First-principles data

We ran PBEsol on HSE06 geometries on palladium replacing aluminum in wurtzite AlN in P6_3mc (charge +1, spin 1, about C3v symmetry, nucleus: Al with 4 N at 1.87 to 1.91 Å, 3.02 Å from the atom with the most spin, mean of 3 alike) and found that its e²qQ/h of ²⁷Al is 4.56 MHz and its spin density integrated over the atom's Voronoi cell is 0.003 electrons.